{"formula": "monoclinic ZrO2", "sg": "P21/c, monoclinic", "case": "Au_Zr, charge -2, spin 1/2, about C1 symmetry, nucleus: Zr with 7 O at 2.07 to 2.30 Å, 3.05 Å from the atom with the most spin", "xc": "r²SCAN on HSE06 geometries", "remark": "hardly checked against measurements for such a metal; the isotropic part lacks core polarization; in a test radical the isotropic part was over 25% off the all-electron value", "axial hyperfine parameter b of ⁹¹Zr (defined by A∥ = a + 2b) [MHz]": -0.25}